Calculated properties

According to r²SCAN, LaSmSiO₅ in I4/mmm (remark: 4f moments left out) has a magnetic moment of 0.00 μ_B/atom.
At the r²SCAN level, ZrTi₃TaN₅ in R3m shows a magnetic moment of 0.00 μ_B/atom.